| Crystal | Space group | System | Functional | Remark | Result |
|---|---|---|---|---|---|
| Ba₂SrO₃ (barium strontium oxide) | Immm | - | r²SCAN+D3(BJ)-ATM | - | mean clamped-ion dielectric constant 3.793; long-wavelength refractive index n∞ averaged over polarisation directions 1.948 |
| BiHgOTe | Cmme | at 1.5 GPa | MACE-MPA-0 (machine-learned potential) | - | minimum optical phonon frequency ω_min at the Γ point (imaginary modes negative) -27.48 1/cm |
| SSeSi | C2/m | -4.5% biaxial strain in the (001) plane, other dimensions held | vdW-DF3-opt1 | doubtful: it relaxed to a cell whose proportions differ from the given one's by over 8% | calculated band-gap energy 1.79 eV |
| O₂Sb₂Te | I4/mmm | - | hybrid DFT (HSE06) | - | formation energy per atom -0.67 eV per atom |